transition-state theory on rev-vdW-DF2//r²SCAN+rVV10 predicts that MoO2Cl2 adsorbed on a full inhibitor layer of butanethiol (bound by BuSH → C4H9S* + ½ H2; 6.1 per nm²), less one molecule per cell, on Co (0001), bare (in-plane cell area 1.47 nm², pressure of the gas 10 Pa) (remark: not checked against measurements; with estimated vibrations) has a log10 of the equilibrium fractional coverage by the intact molecule, ignoring reactions (400 °C) of -1.2.

transition-state theory on optB88-vdW//r²SCAN+rVV10 gives dimethylbis(methylcyclopentadienyl)hafnium adsorbed on H/Si(100)-(2×1) at one H per dimer atom (in-plane cell area 1.18 nm², pressure of the gas 10 Pa) (remark: not checked against measurements; crowded by its periodic images) a log10 of the equilibrium fractional coverage by the intact molecule, ignoring reactions (250 °C) of -6.6.